CoPTe (Pmn2_1); r²SCAN; formation enthalpy -0.24 eV/atom